Simulation summary

compound & symmetry & case & method & remark & result \\
\hline
platinum palladium arsenide (PtPd$_5$As) & P4/mmm & (001) in-plane biaxial strain of +1.5% & LDA & - & density of states within about 0.2 eV of the Fermi level 0.752 states/eV per atom; energy relative to the unstrained cell 4.140 meV/atom; mean in-plane stress, positive in tension 2.885 GPa \\
CaScIrPt intermetallic & Amm2 & - & PBEsol+SOC & doubtful & density of states within about 0.2 eV of the Fermi level 0.428 states/eV per atom \\
yttrium tungsten fluoride (YWF$_6$) & Fm$\bar{3}$m & - & mBEEF & - & density of states within about 0.2 eV of the Fermi level 1.738 states/eV per atom \\
RbIrSbO6 & P312 & - & OFR2 & - & density of states within about 0.2 eV of the Fermi level 0.403 states/eV per atom; spin polarisation near the Fermi level 55.42 %; largest spin moment on one atom 1.271 μB \\
iridium molybdenum oxide (IrMoO$_5$) & Amm2 & - & GGA-PBEsol & - & density of states within about 0.2 eV of the Fermi level 0.269 states/eV per atom \\
MnPt$_2$Ni$_3$ intermetallic & Pmmm & at p = 4 GPa & WC & - & density of states within about 0.2 eV of the Fermi level 1.376 states/eV per atom; spin polarisation near the Fermi level -15.09 %; largest spin moment on one atom 3.275 μB \\
WC-type zirconium monotelluride & - & - & r²SCAN+D3(BJ)-ATM & - & density of states within about 0.2 eV of the Fermi level 0.139 states/eV per atom \\
FeAlPb intermetallic & I4mm & - & r²SCAN & doubtful: two programs disagree under PBEsol & density of states within about 0.2 eV of the Fermi level 0.546 states/eV per atom; mean Fermi velocity 5.181 10⁵ m/s; spin polarisation near the Fermi level -37.75 %; shear modulus (Hill average) 14.35 GPa; Young's modulus (Hill average) 39.71 GPa; elastic constant C11 89.80 GPa \\
Eu$_2$CN$_2$O$_2$ & P$\bar{3}$m1 & - & PBEsol+SOC & - & density of states within about 0.2 eV of the Fermi level 1.536 states/eV per atom; largest spin moment on one atom 5.998 μB; largest orbital moment on one atom, in size 1.110 μB \\
VPt2S6 & P-3m1 & at 2 GPa & rev-vdW-DF2+SOC & - & density of states within about 0.2 eV of the Fermi level 0.293 states/eV per atom; largest spin moment on one atom 1.233 μB; largest orbital moment on one atom, in size 0.026 μB \\
TiMo$_8$ intermetallic & I4/mmm & - & GGA-PBEsol & - & density of states within about 0.2 eV of the Fermi level 0.535 states/eV per atom; shear modulus (Hill average) 114.8 GPa; Young's modulus (Hill average) 300.2 GPa; elastic constant C11 457.1 GPa; elastic constant C12 158.2 GPa; elastic constant C13 158.5 GPa \\
iron palladium arsenide (FePdAs) & P4/nmm & using the FePdP cell parameters & r²SCAN & - & density of states within about 0.2 eV of the Fermi level 0.500 states/eV per atom; spin polarisation near the Fermi level -40.57 %; largest spin moment on one atom 1.500 μB \\